{"compound": "PdNb3S6", "space_group": "P6_322", "method": "r²SCAN", "volume [Å³ per atom]": 18.2}
{"compound": "(0001) K2Al2Sb2O7 surface", "space_group": "P-3m1", "method": "r²SCAN", "ionization potential [eV]": 4.93}
{"compound": "BaCrS2", "space_group": "P4/nmm", "method": "r²SCAN", "shear modulus [GPa]": 27, "Young's modulus [GPa]": 69}
{"compound": "TiMoN2", "space_group": "Pnma", "method": "PBEsol+DMFT at 600 K, paramagnetic", "mass enhancement by DMFT": 1.14, "electronic heat capacity coefficient γ by DMFT, per formula unit [mJ/(mol K²)]": 4.1, "instantaneous local moment by DMFT [μB]": 1.672, "lasting local moment by DMFT [μB]": 0.09, "paramagnet's gap by DMFT [eV]": 0.0}